DFT results

| formula | space group | functional | result |
|---|---|---|---|
| orthorhombic RhSbS | No. 31 | r2SCAN | minimum Rh–S interatomic distance 2.43 Å; minimum Sb–S interatomic distance 2.52 Å |
| monoclinic MnFeSb$_6$ | No. 12 | r²SCAN+rVV10 | minimum Fe–Sb interatomic distance 2.51 Å; minimum Mn–Sb interatomic distance 2.65 Å |
| C4H14ClErO9 | C2/c | r²SCAN+rVV10 | minimum H–O interatomic distance 0.98 Å; minimum H–C interatomic distance 1.09 Å; minimum C–O interatomic distance 1.26 Å; minimum H–Cl interatomic distance 2.12 Å; minimum Er–O interatomic distance 2.26 Å |
| monoclinic Rb$_3$Nd$_2$SmO$_6$ | No. 12 | r2SCAN | minimum Sm–O interatomic distance 2.38 Å; minimum Nd–O interatomic distance 2.42 Å; minimum Rb–O interatomic distance 2.94 Å |
| MgPd2Al3 | P6/mmm | r2SCAN | minimum Pd–Al interatomic distance 2.51 Å; minimum Mg–Pd interatomic distance 2.85 Å; minimum Mg–Al interatomic distance 3.14 Å |
| CsKPdH2 | I4mm | r2SCAN | minimum Pd–H interatomic distance 1.67 Å; minimum Cs–H interatomic distance 3.02 Å; minimum K–H interatomic distance 3.04 Å |
| SrLa2Pd4As4 | Pmmm | r2SCAN | minimum Pd–As interatomic distance 2.46 Å; minimum La–As interatomic distance 3.22 Å; minimum Sr–Pd interatomic distance 3.24 Å |
| triclinic C$_8$H$_7$NO$_4$S | No. 2 | r²SCAN+rVV10 | minimum H–O interatomic distance 1.01 Å; minimum C–H interatomic distance 1.08 Å; minimum C–O interatomic distance 1.23 Å; minimum O–N interatomic distance 1.23 Å; shortest C–C distance 1.37 Å; minimum C–S interatomic distance 1.74 Å |
| Ca2AgZn3 | Cm | r2SCAN | shortest Zn–Zn distance 2.59 Å; minimum Ag–Zn interatomic distance 2.67 Å; minimum Ca–Ag interatomic distance 3.12 Å; minimum Ca–Zn interatomic distance 3.12 Å |
| monoclinic HfPd$_2$Au$_4$ | No. 12 | r2SCAN | minimum Hf–Pd interatomic distance 2.74 Å; minimum Pd–Au interatomic distance 2.78 Å; shortest Au–Au distance 2.80 Å |
| YCu2F8 | I422 | r2SCAN | minimum Cu–F interatomic distance 1.82 Å; minimum Y–F interatomic distance 2.27 Å |
| orthorhombic Ca$_2$Ni$_3$B$_6$ | No. 65 | r2SCAN | shortest B–B distance 1.72 Å; minimum Ni–B interatomic distance 2.13 Å; minimum Ca–B interatomic distance 2.73 Å |
| monoclinic NiCoS$_4$ | No. 14 | r2SCAN | shortest S–S distance 2.08 Å; minimum Co–S interatomic distance 2.29 Å; minimum Ni–S interatomic distance 2.39 Å |
| Hf2Mn3Ni | R-3m | r2SCAN | minimum Mn–Ni interatomic distance 2.50 Å; minimum Hf–Mn interatomic distance 2.92 Å |
| Sc4Ga6Al7 | Im-3m | r2SCAN | minimum Ga–Al interatomic distance 2.57 Å; minimum Sc–Al interatomic distance 2.96 Å |
| orthorhombic Hf$_3$TiIn | No. 63 | r2SCAN | minimum Hf–Ti interatomic distance 2.96 Å; minimum Hf–In interatomic distance 3.03 Å |